Calculated properties

| compound | symmetry | measured | method | result |
|---|---|---|---|---|
| K2HgCl6 | Fm-3m | - | DFT (PBE) | cell volume per atom 28.6 Å³ per atom |
| α-UO3 | P-3m1 | - | HSE06 hybrid DFT | total magnetic moment per atom 0.00 Bohr magnetons per atom |
| CaRhSb | P2_13, #198 | - | r2SCAN meta-GGA | heat of formation -0.76 eV atom⁻¹ |
| SrGeOSe2 | P2_12_12_1, #19 | band gap 3.16 eV (orthorhombic) | HSE06 hybrid DFT | theoretical min. direct gap 3.44 eV |
| Ba2ZrGeO6 | R-3m, #166 | - | HSE06 hybrid DFT | theoretical E_gap 5.03 eV |
| Bi4Al3I13 | Pm, #6 | - | r²SCAN+D4 | heat of formation -0.55 eV atom⁻¹ |
| CsPd2P2 | I4/mmm, #139 | - | r²SCAN+rVV10 | cell volume per atom 23.6 Å³ per atom |
| Rb7Mn8F23 | Amm2, #38 | - | PBE0 | theoretical min. direct gap 5.54 eV; mass density 4.00 g/cc |